First-principles data

PBEsol predicts that rutile MgF2 (space group P42/mnm) (-1% biaxial strain in the (001) plane) has an ε_s of 5.3. As measured, unstrained MgF2 (P42/mnm) has a static permittivity of 5.1 (hundreds of MHz to tens of GHz).
PET-OMat-S (machine-learned potential) gives Zr4Co4Sb3As (space group P-43m) a Voigt–Reuss–Hill shear modulus of 80.85 GPa, a VRH-averaged elastic modulus E of 201.8 GPa, an elastic modulus C11 of 267.9 GPa, an elastic modulus C12 of 66.50 GPa, an elastic modulus C44 of 69.79 GPa and a Poisson's ratio (Hill) of 0.248.
SevenNet-l3i5 (machine-learned potential) gives InGaPSb (space group R3m, #160) (+3% strain applied along the [11-20] axis) a cell volume per atom of 28.5 A^3/atom.
PBE gives MnTiO3 (space group R3c) (remark: not the ground state) a ΔE_f of -2.57 eV/atom. Measurements on MnTiO3 (pyrophanite, R-3) find a formation enthalpy of -1358.6 kJ/mol (298.15 K).
PBEsol gives LiHg3 intermetallic (space group P63/mmc, #194) (+1.2% equibiaxial strain in (0001)) a unit-cell edge length a of 6.318 angstrom, a c of 4.706 angstrom, a density ρ of 12.43 g/cm^3, a nearest-neighbor distance averaged over all atoms of 2.945 angstrom, a d_min(Li–first shell) of 2.945 angstrom and a longest Li–neighbour distance in the first coordination sphere of 3.159 angstrom. Experiment gives unstrained LiHg3 (Ni3Sn type, P63/mmc) a = 6.24, c = 4.79 Å.
HSE06@PBE predicts that Ga3P2As (space group Cc, #9) (-1% equibiaxial strain in (001)) has a calculated E_g of 2.08 eV.
PET-MAD-S 1.6 (machine-learned potential) predicts that TiVSi4 (titanium vanadium silicide) (space group Amm2, #38) has a cell volume per atom of 13.3 A^3/atom.
PBEsol gives CoNiCu intermetallic (space group P3m1, #156) a magnetic moment of 0.74 Bohr magnetons per atom.